Calculated properties

[ωB97M-V/SMD//B3LYP-D4] the aqueous cleavage of the Sn-O bond of Sn(OH)3-OSn(OH)3 (a cluster model of SnO2) by HF2⁻, 6 further explicit waters, etchant at 1 mol/L, a path on which the metal first binds the new group (remark: this method missed its lab check; no saddle was found, so a constrained structure stands in for it; includes the metal's uptake of water; the metal may hold too few waters; forms with a further bridge, which can be much lower, were left out): ΔE_elec of TS4 (Sn–O cleavage) vs. separated reactants = -187.9 kJ mol⁻¹
[rev-vdW-DF2//r2SCAN+rVV10] Pt(111) surface, no adsorbates or surface termination groups, reaction NMe2* → NMe* + CH3* (ligand's decomposition on a metal; following HNMe2 → NMe2* + H), 1.07 nm² supercell (remark: not checked against measurements; its electronic state is in doubt): reaction barrier referenced to the starting point of the path = 1.72 eV, reverse barrier = 1.76 eV
[harmonic transition-state theory on optB88-vdW//rev-vdW-DF2] the reaction WO(C2H5)F3* → WO(C2H4)F3* + H* on W(110) (remark: the same calculation in rev-vdW-DF2 missed its lab check on barriers): log₁₀ of the forward rate constant kf (s⁻¹) at 200 °C = 5.7, log₁₀ of the forward rate constant kf (s⁻¹) at 300 °C = 6.9, log₁₀ of the forward rate constant kf (s⁻¹) at 400 °C = 7.8, 300 °C reverse rate constant per site at unit coverages, log10(k/s⁻¹) = 0.1
[optB88-vdW//rev-vdW-DF2] the reaction CH3CH2I* → CH3CHI* + H* on Ru(0001) precovered with 2.9 tmm per nm², 1.02 nm² cell, tmm: trimethylenemethane (remark: the same calculation in rev-vdW-DF2 missed its lab check on clean surfaces' barriers; further bonds break past the saddle): Ea from the adsorbed reactant = 1.70 eV, reverse activation energy relative to the separately adsorbed products = 1.06 eV, transition-state energy relative to the gas-phase reactant = 1.23 eV
[rev-vdW-DF2] bare tetragonal SrTiO3(001), TiO2-ended, ordered monolayer of the amine C6H7N (R-NH2 → RNH2*, R = phenyl) (remark: this kind of calculation missed its lab check; at one density or more, not every molecule is bonded to the surface): packing density with the lowest energy per molecule among 2.2, 3.3 and 4.95 = 2.20 molecules/nm²
[r2SCAN+rVV10] AlSb(110) surface without adsorbates, reaction SiH4(g) → SiH3* + H* (dissociative adsorption; SiH3 goes to the Sb atom and H to the Al atom) at two bonded surface atoms (bare Al and bare Sb), 1.61 nm² supercell: ZPE shift of the forward reaction barrier, from the adsorbed state = -0.03 eV, zero-point vibrational contribution to the energy of the activated complex, relative to the separated reactants = 0.01 eV, change in zero-point energy on adsorption, before reaction = 0.04 eV, zero-point vibrational energy (ZPVE) correction to the reaction energy of the product relative to the separated reactants = 0.01 eV
[DFT-PBEsol] amorphous SiO2 with 4.1 OH per nm², band of the antisymmetric C-H stretch of CH3 bonded to Si (4 modes per cell) at the reacting site after the step O-H* + SiMe3(OEt) → O-SiMe2(OEt)* + CH4, 1.5 nm² cell (remark: not checked against measurements; one small patch, and a learned potential made the glass; the product may have lower forms; rough, from few k-points): per-cell infrared absorption intensity summed over x and y in the surface plane = 1900 km/mol
[PBEsol ΔSCF on r2SCAN+rVV10 geometries] pristine monoclinic HfO₂(001), surface O atom (bonded to 2 Hf; 0.2 Å below the adsorbate-free surface's top heavy atom) beside reacted SiCl4 (split into Cl3Si (on Hf and O) and Cl (on Hf)), at a coverage of 0.95/nm² (remark: its lab check passed, but had no case like this; the surface is metastable, as it has a lower form; includes a rearrangement of the slab; other products may be lower): BE(O 1s) relative to E_vac of the surface prior to adsorption (single-line experimental calibration) = 535.18 eV, O 1s binding energy shift relative to the substrate peak = -1.00 eV